First-principles data

* unmodified aluminum (111), ordered monolayer of the carboxylic acid C12H22O2 (R-COOH → RCOO* + ½ H2, R = undec-10-enyl): BEEF-vdW on rev-vdW-DF2 geometries (remark: not checked against measurements; a thicker slab binds a little more weakly; a small difference, which magnifies errors) incremental reaction energy per added molecule (3.63 → 4.15 nm⁻², negative if exothermic) -2.5 eV, incremental reaction energy per added molecule (4.15 → 4.84 nm⁻², negative if exothermic) -1.9 eV
* a-SiCN:H (21 at.% H, Si46N32C26H28), reaction Si-N + HCl → Si-Cl + H-N of one molecule with one Si-N bond, one bond of length 1.79 Å, chosen for low product energy, between the attacked Si (bound to 1 H and 3 N) and the departing N (bound to 3 Si, at 89° and 120° to the bond): r²SCAN on r²SCAN+rVV10 geometries (remark: barely checked against measurements; the glass is a bond-switching model; this glass's gap and easiest reactions may be those of defects; probably about 0.2 eV too low, to judge by coupled cluster on molecules; the highest of 2 saddles) energy of the transition state with respect to the separated reactants (free molecule and glass) 1.01 eV, activation energy relative to the molecule's lowest-energy state next to the bond 1.30 eV
* Rh(111) (clean surface), surface Rh atom (bonded to 9 Rh, and to O of the adsorbate; 0.1 Å above the adsorbate-free surface's top heavy atom) beside reacted MoOCl4 (split into Cl2MoO (on Rh) and 2 × Cl (on Rh)), surface concentration Γ = 1.01 nm⁻²: r²SCAN+rVV10 (remark: other products may be lower) shortest Rh-Rh bond distance 2.59 Å, longest Rh–Rh bond length 2.81 Å, d(Rh–O_ads) 2.13 Å
* CZr in Fm-3m, vacancy-assisted rhodium migration, substitutional on the C site, paired with V_C: DFT (r2SCAN) (remark: not checked against measurements; activation energies built on it missed their lab check) barrier to long-range 3D migration 2.76 eV, peak energy of the highest impurity–vacancy exchange step, measured from the most strongly bound impurity–vacancy pair 0.90 eV
* Al(CH3)3F* → Al(CH3)2F* + CH3* on Mo(321): harmonic transition-state theory on optB88-vdW//rev-vdW-DF2 (remark: the same calculation in rev-vdW-DF2 missed its lab check on barriers) log10(k_rev/s⁻¹) at 300 °C, per site at unit coverages 2.1
* α-cristobalite SiO2(101) with 4.9 single silanols per nm², reaction O-H* + BCl3 + H2O → O-BCl2* + HCl + H2O (first ligand exchange), 1.63 nm² cell: r²SCAN+rVV10 vacuum-aligned highest occupied eigenvalue of the initial slab -8.31 eV, slab LUMO energy relative to vacuum before the reaction step -1.59 eV, slab HOMO energy vs. vacuum after reaction (any gas-phase product removed) -8.30 eV, lowest unoccupied orbital energy of the slab on the vacuum scale after the step, once any gaseous product has left -1.67 eV
* amorphous Si3N4 substrate covered with NH2 at 4.3 per nm² and NH at 4.3 per nm², etch step (*N)2(*NH)Si(NH2) + HF(g) + HF(g) → (*N)2SiF(NH2)···*NH2 + HF(g) (HF adding across the Si-N back bond (to *NH), with a second HF as the proton's relay), reacting Si with initial Si–N 1.71, 1.71, 1.81, 1.85 Å, 1.16 nm² supercell: rev-vdW-DF2//r²SCAN+rVV10 (remark: not checked against measurements; a proton is already shared or passed in the adsorbed state; one patch of a glass that a learned potential made; one site of one small amorphous model; the surface is metastable, as it has a lower form) simultaneous adsorption energy of both reactant molecules (below zero when bound) -1.84 eV
* the reaction Hf(N(CH3)2)2Cp(NH)* + H* → Hf(N(CH3)2)Cp(NH)* + HN(CH3)2* on Hf/N-terminated HfN(100): rev-vdW-DF2 (remark: this method missed its lab check; the barrier may be far too high, as the path may not begin at the reactant's lowest pose) E_TS − E_IS, with the reactants adsorbed separately as the initial state 1.85 eV
* monoclinic Ga2O3, (Fe_Ga–Mg_Ga) defect complex, charge 0, spin 2, on the Ga site with 6 O at a mean 2.00 Å and the Ga site with 6 O at a mean 2.00 Å, about C1 symmetry, nucleus: Ga with 6 O at 1.92 to 2.11 Å, 3.06 Å from the atom with the most spin: PBEsol on HSE06 geometries (remark: the isotropic part lacks core polarization) isotropic hyperfine parameter a(⁶⁹Ga) 8.54 MHz, ⁶⁹Ga anisotropic hyperfine parameter b (A∥ = a + 2b) 0.92 MHz
* sphalerite-structure GaN:(Li,Ti) with 8.33 at.% Li and 16.7 at.% Ti relative to all cations, stress-free, Ga36Ti8Li4N48 SQS supercell, one configuration: r²SCAN+rVV10 volume per cation 22.96 Å^3
* ZrO2 (polar orthorhombic, No. 29) doped with Y and V on 6.25% and 6.25% of the cation sites respectively, stress-free boundary conditions, one quasirandom Zr28Y2V2O64 simulation cell, whole-cell polarization switching that swaps polar and spacer layers: DFT (LDA) (remark: not checked against measurements) energy barrier for polarization reversal 15.2 meV per formula unit, energy of the switched state referenced to the as-built state, dopants staying on the same sites 1.6 meV per formula unit, spontaneous polarization P_s (half the switched charge along c) 48.8 μC/cm2
* amorphous In-Ga-Zn oxide (In:Ga:Zn = 1:4:1), O atom (bonded to 3 In and 1 Ga; 2.69 Å from the defect) at an O vacancy holding one H (charge +1; as H on metal; the missing O was bonded to 2 Ga; nearest metals Ga at 1.8 Å, Ga at 2.4 Å, Zn at 2.7 Å, Ga at 2.9 Å and Zn at 3.0 Å): LAK on r²SCAN geometries (remark: such values missed their lab check; a learned potential made the glass) ¹⁷O quadrupolar coupling constant C_Q 2.27 MHz
* V_O near the a-Al2O3/1L-MoS2 interface, layer: amorphous Al2O3, distance from interface 1: 2.1 Å, bonded atoms: 3 Al: HISS (remark: one site in one model; one charge is only metastable; a nearby site is lower; a lower state of another sort isn't counted; includes a wider rearrangement of the stack; not converged with the cell's size; an unsure charge correction; a lower structure may be missing; the same calculation in HSE06 missed its lab check) energy separation from the monolayer MoS2 VBM up to the (+2/+1) transition level 3.37 eV, energy separation from the monolayer MoS2 VBM up to the (+2/0) transition level 2.64 eV
* gaseous Ru(NH2)(hfac)(CO)2, name: amidodicarbonyl(hexafluoroacetylacetonato)ruthenium: ωB97M-V//ωB97X-D3(BJ) contribution of ruthenium 4d atomic orbitals to the molecular orbital holding the excess electron in the relaxed anion 50 %, contribution of nitrogen 2p atomic orbitals to the molecular orbital holding the excess electron in the relaxed anion 33 %, contribution of oxygen 2p atomic orbitals to the molecular orbital holding the excess electron in the relaxed anion 6 %, contribution of ruthenium 5s atomic orbitals to the molecular orbital holding the excess electron in the relaxed anion 5 %, root-mean-square orbital radius r_rms of the excess electron (relaxed anion) 1.7 Å
* clean m-HfO2(001), surface Hf atom (bonded to 4 O, and to N of the adsorbate; 0.8 Å below the adsorbate-free surface's top heavy atom) beside reacted SiMe3(NHSiMe3) (split into C3H10NSi (on Hf) and C3H9Si (on O)), surface concentration Γ = 0.95 nm⁻²: PBEsol ΔSCF on r²SCAN+rVV10 geometries (remark: its lab check passed, but had no case like this; the surface is metastable, as it has a lower form; other products may be lower; less sure for a transition metal in a compound) Hf 4f7/2 core-level shift with respect to the substrate line -0.02 eV
* [Sn(NO3)(OH)(H2O)]⁰(aq), roughly pyramidal, with the ion at the apex, singlet, ligand bound by 2 O; ligand, in any protonation state: nitrate: B3LYP-D4/C-PCM with no outer waters harmonic wavenumber of the highest-frequency mode 3796 cm⁻¹
* Si-I, (Au_Si–Na_i) defect complex, charge -1, spin 1/2, about C1 symmetry, nucleus: Si with 4 Si at 2.35 to 2.36 Å, 5.89 Å from the atom with the most spin: PBEsol on HSE06 geometries (remark: the isotropic part lacks core polarization) ²⁹Si isotropic hf coupling (A_xx + A_yy + A_zz)/3 -17.1 MHz, anisotropic HF interaction constant b for ²⁹Si (defined by A∥ = a + 2b) -3.32 MHz
* CMo2 in Pbcn, interstitial osmium diffusion, lattice constants a < c < b: PBEsol on r²SCAN geometries (remark: not checked against measurements) migration energy along [001] 0.54 eV, barrier to long-range 3D migration 1.52 eV, dissolution energy of Os at the rate-limiting saddle point (reference: bulk osmium) 6.82 eV
* amorphous oxide of In and Zn in the atomic ratio 1:1, O atom (bonded to 2 In and 1 Zn; to 3 In and 1 Zn without the defect; 3.63 Å from the defect) at an O vacancy with one H 2.2 Å away (charge -1; as H on metal; the missing O was bonded to 2 In and 1 Zn; the metals nearest to the vacant site are In at 1.6 Å, In at 1.8 Å, Zn at 2.3 Å, In at 3.2 Å and In at 3.3 Å): LAK on r²SCAN geometries (remark: such values missed their lab check; a learned potential made the glass; the structure isn't a minimum in HSE06; it may ionize in a larger cell; metals trap two of the electrons, and in HSE06 such forms are almost never as stable as charge +1; the sign means little, as η is near 1) ¹⁷O quadrupolar coupling constant C_Q -3.12 MHz
* bare InP(110), N atom (bonded to 2 C and Hf, and to In of the surface; one of 2 alike) of intact adsorbed Hf(NMe2)4, coverage 0.68 per nm²: HSE06 ΔSCF on r²SCAN+rVV10 geometries (remark: not checked against measurements) N 1s binding energy shift relative to N bonded to 2 C and one Hf in gas-phase TDMAH 0.41 eV
* 3C-SiC (F-43m) with Pb on 3.12% of the Si sites (1.5×10²¹ cm⁻³), periodic array of neutral dopants, at the undoped r2SCAN lattice, no spin-orbit coupling: HSE06 on r²SCAN geometries (remark: this method missed its lab check) calculated ΔE_g on doping (host-like band edges) 0.000 eV
* a-ZrO2/a-Al2O3 stack, O atom (bonded to 3 Zr at 1.96 to 2.27 Å; 1.7 Å from the defect's centre; 0.5 Å into the amorphous ZrO2 from the interface) at an O vacancy (charge +2; 0.9 Å into the amorphous Al2O3 from the interface) in a stack: PBEsol ΔSCF on HSE06 geometries (remark: atoms' shifts narrowly missed their lab check; one small model of the interface; includes a wider rearrangement of the stack; atoms move off their sites) O 1s XPS peak shift toward higher binding energy from the average position inside the amorphous ZrO2 before the defect is introduced 0.33 eV, ΔE_init(O 1s) relative to the mean binding energy inside defect-free a-ZrO2 0.24 eV, core-hole screening part of the oxygen 1s XPS peak shift from the mean position inside the defect-free amorphous ZrO2 layer 0.09 eV
* the reaction Ru(acac)3* → Ru(acac)2* + acac* on Ru(0001) precovered with 3.1 C2H5 per nm², 1.59 nm² cell, acac: acetylacetonate: harmonic transition-state theory on optB88-vdW//rev-vdW-DF2 (remark: the same calculation in rev-vdW-DF2 missed its lab check on clean surfaces' barriers; a lower path may have been missed; only an estimate, as no saddle converged; may be too fast, as any rise to the separated fragments isn't counted) log10 k_fwd (s⁻¹) at 200 °C -0.4, log10 k_fwd (s⁻¹) at 300 °C 2.1, log10 k_fwd (s⁻¹) at 400 °C 3.8
* polar orthorhombic HfO2 with Sn substituting for 6.25% of the cations, uniform switching through the tetragonal structure, (111) film, ε_biax = +2%, one quasirandom Hf30Sn2O64 cell: DFT (LDA) (remark: not checked against measurements; the tetragonal structure is distorted) energy barrier for polarization reversal 64.7 meV per formula unit, energy of the switched state referenced to the as-built state, dopants staying on the same sites 4.2 meV per formula unit, spontaneous polarization P_s (half the switched charge along c) 50.1 μC/cm2
* the gas-phase insertion AlF3 + SiHCl → Al(SiHClF)F2: ωB97M-V//ωB97X-D3(BJ) ΔH_r(T = 298 K) -138.5 kJ mol⁻¹, reaction free energy ΔG at 100 °C and 1 bar -84.8 kJ mol⁻¹, reaction free energy ΔG at 200 °C and 1 bar -69.6 kJ mol⁻¹, reaction free energy ΔG at 300 °C and 1 bar -54.5 kJ mol⁻¹, reaction free energy ΔG at 400 °C and 1 bar -39.3 kJ mol⁻¹
* aqueous-phase Si–H bond breaking induced by the NH2O⁻ ion in the Si native-oxide model cluster Si(OSiH3)2(SiH3)–H, 3 additional explicit water molecules, 1 M etchant, associative mechanism: PBE0-D3(BJ)/SMD//B3LYP-D4 (remark: this method missed its lab check) Gibbs free energy of association of the separated reactants into the reactant complex at 25 °C 34.5 kJ mol⁻¹, relative Gibbs energy of the intermediate adduct (25 °C, separated reactants taken as zero) -12.3 kJ mol⁻¹, Gibbs free energy of TS2 (Si–H bond cleavage with H transfer) relative to the separated reactants at 25 °C 34.9 kJ mol⁻¹, ΔG_PC relative to isolated reactants (T = 25 °C) -79.9 kJ mol⁻¹
* non-crystalline In–Ga–Zn oxide with [In]:[Ga]:[Zn] = 1:1:4, Zn atom (bonded to 4 O; 3.24 Å from the defect) at an O vacancy (charge +2; the missing O was bonded to 1 In, 1 Ga and 2 Zn; nearest metals Zn at 2.1 Å, Zn at 2.3 Å, Ga at 2.3 Å, In at 2.6 Å and Ga at 2.9 Å): DFT (r2SCAN) (remark: such values missed their lab check; a learned potential made the glass) ⁶⁷Zn C_Q -10.6 MHz, η_Q 0.85
* gas-phase oxidative addition Ir(MeCp) + H2S → IrH(MeCp)(SH): r²SCAN-D4//ωB97X-D3(BJ) (remark: the same calculation in ωB97M-V missed its lab check on activation energies; strong spin-orbit coupling is left out) enthalpy of the singlet transition state relative to the separated reactants at 298 K -135.1 kJ mol⁻¹
* product complex of the vapor-phase ligand redistribution NbF5 + SiCl(CH3)3 → NbClF4 + SiF(CH3)3, S = 0: ωB97X-D3(BJ) Nb–F distance (bond broken in the reaction) 2.25 Å, Nb-F Mayer bond order (bond broken by the reaction) 0.21, Si–Cl distance (bond broken in the reaction) 4.14 Å, Si-Cl Mayer bond order (bond broken by the reaction) 0.00, d(Nb–Cl) for the bond formed by the reaction 2.32 Å, Mayer bond order for the niobium–chlorine bond established in the course of the reaction 1.06
* N interstitial at the Σ5 (210)[001] symmetric tilt GB in fcc Cu, 1 N/(0.14 nm² GB), tension ⊥ GB, T = 0 K, fixed lateral cell, 30-site bicrystal, min. width 3.6 Å, GB–GB distance 12 Å, ε vs. clean bicrystal length, tension > 0: DFT (PBEsol) (remark: a rearranged structure's, as it has already given way in part) σ_nn(ε = 15%) 11.3 GPa, σ_nn(ε = 18%) 14.0 GPa, σ_nn(ε = 21%) 16.0 GPa, σ_nn(ε = 24%) 17.3 GPa, σ_nn(ε = 27%) 15.6 GPa, σ_nn(ε = 30%) 16.8 GPa
* amorphous oxide of Ga and Zn in the atomic ratio 1:5, O atom (bonded to 5 Zn; 2.87 Å from the defect) at an O vacancy (charge 0; the missing O was bonded to 4 Zn; nearest metals Zn at 1.5 Å, Zn at 1.7 Å, Zn at 2.4 Å, Zn at 2.9 Å and Zn at 3.0 Å): DFT (r2SCAN) (remark: not checked against measurements; a learned potential made the glass; includes a lasting rearrangement of the glass; with the core hole its sign may differ) O 1s binding energy shift in the initial-state approximation, relative to the O mean in the pristine film -0.15 eV, O 1s binding energy shift without final-state effects, relative to the same atom in the absence of the defect -0.02 eV
* SiHCl3* dissociation into SiCl3* and H* on Si-terminated TaSi2(10-12) with 17.7 preadsorbed Ta atoms per nm², 1.53 nm² of surface per periodic cell: RPBE//rev-vdW-DF2 (remark: an adsorbed state may be short-lived; it may split as it lands; the layer has a lower arrangement that the search missed; the surface itself rearranges; the path may rise further; only an estimate, as no saddle converged) activation energy from the adsorbed reactant 0.35 eV